Sc8Ru6CoRh [Cmmm] by SOGGA (remark: doubtful: it includes the strain energy of another functional's geometry) → excess enthalpy over a mechanical mixture of I4/mmm Sc4Ru3Co and I4/mmm Sc4Ru3Rh 0.419 meV per atom